First-principles data

α-quartz silicon dioxide in P3_221, no. 154, Hf at the Si position next to Mg at the Si position, charge -1, spin 1/2, about C1 symmetry, nucleus: Mg with 4 O at 1.83 to 2.03 Å, part of the defect, 2.03 Å from the atom with the most spin; r2SCAN on HSE06 geometries (remark: HSE06, which gave the structure, may spread the hole too far); CQ(²⁵Mg) -21.8 MHz; spin-up minus spin-down electron count in the atom's Voronoi cell -0.006 electrons
β-silicon nitride, Mg at the Si position next to a Si-on-N antisite defect, on the N site with 3 Si neighbours at a mean 1.74 Å, net spin 1 μB at charge +2 and 0 μB at charge +1, in a metastable form at charge +1; DFT (r2SCAN) (remark: it has rearranged away from the named sites; a lower electronic state was found; such energies were too low in their lab check); photon energy of vertical emission on electron capture at charge +2, if radiative 1.47 eV; optical ionization energy (vertical) for electron detrapping from charge +1 3.29 eV; vertical emission energy for radiative capture of a hole by the defect in charge state +1 1.70 eV; vertical optical ionization energy, hole to the valence band, initial charge state +2 3.52 eV
sapphire (aluminum oxide), Cl at the O position next to Y at the Al position, charge +2, spin 1/2, about C1 symmetry, nucleus: Cl with 3 Al at 2.15 to 2.25 Å and 1 Y at 2.55 Å, part of the defect, 6.12 Å from the atom with the most spin; hybrid DFT (HSE06) (remark: the isotropic part lacks core polarization; in a test radical the isotropic part was over 25% off the all-electron value); a_iso(³⁵Cl) 0.50 MHz; ³⁵Cl dipolar hyperfine constant T (A∥ = a_iso + 2T) 0.55 MHz
the reaction CH3C(O)CC(CH3)O* → CH3CCC(CH3)O* + O* on Co/Si-terminated CoSi2(110); RPBE//rev-vdW-DF2 (remark: not checked against measurements; the surface itself rearranges); reaction energy with each species adsorbed separately -1.11 eV